Computed values

HSE06 predicts that Cs3Rb2AuSb2 (R-3m) has a computed smallest direct gap of 1.883 eV.

HSE06 gives ScZnAlO4 (R3m) (-3.6% axial strain along [0001] at fixed cross-section) a computed smallest direct gap of 5.337 eV.

HSE06 predicts that Cd2Zn4S3Se3 (P3m1) has a computed smallest direct gap of 1.725 eV.

HSE06 predicts that MgIn2SeS3 (P1) (uniaxial [100] strain of +2.4%) has a computed smallest direct gap of 2.740 eV.

HSE06 gives PbGaAlO4 (P4/nbm) a computed smallest direct gap of 3.609 eV.

HSE06 gives AgMg2GaO4 (I-42m) (+1.12% shear strain between [001] and [100]) a computed smallest direct gap of 2.918 eV, an elastic strain energy of 0.296 meV/atom and a stress in shear of 0.666 GPa.

DD-PBE0 predicts that MgCd2ZnO4 (Amm2) has a computed smallest direct gap of 2.237 eV.

r2SCAN+D4 predicts that Se2I (C2/m) has a computed smallest direct gap of 1.078 eV.

When As2Se3 (phase not stated) is measured, the smallest direct gap is 2.0 eV (single crystal, 300 K, optical absorption). rev-vdW-DF2 predicts that As2Se3 (P-3m1) has a computed smallest direct gap of 0.425 eV.

TASK predicts that SnGeO4 (Pmmm) (uniaxial [100] strain of +3%) has a computed smallest direct gap of 2.150 eV.

r2SCANh gives InGaAlN3 (P3m1) (2.5 GPa) a computed smallest direct gap of 1.911 eV.

HSEsol gives CsAcF4 (P4/mmm) (uniaxial [001] strain of +2%) a computed smallest direct gap of 8.113 eV.

In the lab, unstrained SnO2 (tetragonal, P42/mnm) shows a band gap of 3.6 eV. HISS predicts that rutile stannic oxide ((100) in-plane biaxial strain of +1.5%) has a computed smallest direct gap of 4.195 eV, an elastic strain energy of 5.428 meV/atom and an avg. in-plane stress (+ = tension) of 4.910 GPa.

HSE06 predicts that CsInS2 (R-3m) has a computed smallest direct gap of 3.004 eV and a hole effective mass (harmonic mean over directions) of 0.699 m_e.

DSH predicts that K2CdSnS4 (I-42m) (4.5 GPa) has a computed smallest direct gap of 4.087 eV.

WC gives SiTe2 (I-42d) a computed smallest direct gap of 1.377 eV.

LDA (VWN) predicts that Ga3P2As (P3m1) ((0001) in-plane biaxial strain of -1.5%) has a computed smallest direct gap of 1.137 eV.

GW (G0W0 from r2SCAN) predicts that KNa4CuO2Se (P4/mmm) has a computed smallest direct gap of 3.222 eV.

LDA gives zinc-blende beryllium sulphide ((001)-plane biaxial strain: +3%, cell clamped out of plane) a computed smallest direct gap of 4.964 eV.

HSEsol+SOC predicts that InAl4BP6 (P3m1) (in the InAl4BAs6 lattice) has a computed smallest direct gap of 0.790 eV.

HSE06 gives MgY2GeO6 (R-3) a computed smallest direct gap of 6.811 eV.

LDA predicts that Y2SnSe4 (C2/m) has a computed smallest direct gap of 1.071 eV.

HISS predicts that InGa2P2Sb (Cm) has a computed smallest direct gap of 1.519 eV.

DD-r2SCANH predicts that Ag2Au2SnPbO4 (C2) ((001) in-plane biaxial strain of -0.5%) has a computed smallest direct gap of 1.965 eV.